At the DFT-r2SCAN level, an O atom (bonded to 1 In, 1 Ga and 2 Zn; 4.00 Å from the defect) at interstitial H (charge -1; as a hydroxyl; nearest metals Zn at 2.5 Å, Ga at 2.6 Å, Zn at 2.6 Å, Ga at 2.8 Å and In at 2.8 Å) in amorphous InGaZnO4 (cooled at 270 K/ps) (remark: such values missed their lab check; a learned potential made the glass; it may ionize in a larger cell; metals trap two of the electrons, and in HSE06 such forms are almost never as stable as charge +1) shows a nuclear quadrupole coupling constant C_Q of ¹⁷O of 2.54 MHz and an asymmetry parameter of the nuclear quadrupole interaction of 0.54.